Computed values

compound  space group  functional  remark  mixing energy relative to MoW6Al and NbW6Al in the R-3m structure [meV per atom]
NbMoW12Al2  C2/m  AM05  doubtful: it includes the strain energy of another functional's geometry  -0.023